DFT results

Q: What does ωB97M(2) with measured sublimation enthalpies give for the reaction MoOCl4(g) + 4/3 NH3(g) → Mo(s) + 1/6 N2(g) + NO(g) + 4 HCl(g) (remark: the same calculation in ωB97M-V missed its lab check)?
A: The ΔH_298K for the reaction is 3.70 eV.

Task: estimate the ωB97M-V with measured sublimation enthalpies result for the reaction Rh(acac)3(g) + 15/16 Si2H6(g) → Rh(s) + 15/8 SiH3OC(CH3)(CHC(CH3)(O))(g) + 9/8 CHCOH(g) + 1.406 C2H4(g) + 9/16 CO2(g) (acac: acetylacetonate) (remark: this method missed its lab check).
Answer: ΔH_298K for the reaction 2.30 eV